Computed values

Within HSE06, La4Gd2O9 (C2/m) (remark: the magnetic order is undecided) is found to have a largest site-resolved magnetic moment of 6.85 μ_B, a μ_0M of 0.00 T and a FM stabilisation energy against the most favourable competing order of -1 meV per magnetic atom. RbZr2N3 (P-3m1) was studied in HSE06, where its calculated smallest direct gap equals 3.16 eV.